GeS2 (P4_2/nmc, No. 137), rhodium-on-germanium substitution (Rh_Ge), 1 in 8; MACE-MPA-0 (machine-learned potential) (remark: doubtful: it includes the strain energy of another functional's geometry); substitution energy: 1.81 eV
SbSeBr (P3m1, No. 156); r2SCAN+D3(BJ); bulk modulus: 24 GPa
CdS (110) (P4_2/mnm, No. 136), 17.5 Å film; DFT-r2SCAN; surface energy: 1.17 J/m²
Zn3Cu2Ni (P-3m1, No. 164), neutral copper on the zinc site (Cu_Zn) (next to 7 Cu and 1 Ni), 36-atom cell, from the pure elements; DFT-r2SCAN (remark: doubtful); formation energy: 0.32 eV
Al4InP4As (11-20) (R3m, No. 160), 5.9 Å film; DFT-PBEsol; surface energy: 0.92 J/m²
Ga2InP2Sb (010) (Imm2, No. 44), 4.1 Å film; r2SCAN+rVV10; surface energy: 0.64 J/m²
PbS2 (Pnnm), (100) surface, 10.8 Å film; HISS; ionization potential: 5.07 eV
LaCa3Ge2 (110) (Pmc2_1, No. 26), 4.2 Å film; DFT-r2SCAN; density of states within about 0.2 eV of the Fermi level: 0.603 states/eV per atom
NiZnLaGe2 (100) (I-4m2, No. 119), 4.1 Å film; DFT-r2SCAN; work function: 3.86 eV
Sn6Co4Ca, slab cut parallel to the (001) plane, about 9 Å thick (on the ordered crystal's own axes); DFT-r2SCAN; density of states within about 0.2 eV of the Fermi level: 0.414 states/eV per atom
PtSi2 (110) (Pnnm, No. 58), 12.3 Å film; DFT-r2SCAN; computed band gap: 0.00 eV
Pt2Ru3La8 (P-1, No. 2), neutral platinum on the ruthenium site (Pt_Ru) (6-fold site), 26-atom cell; DFT-r2SCAN; mean outward shift of the defect site's first shell of neighbours: 0.089 Å; largest shift of a host atom: 0.110 Å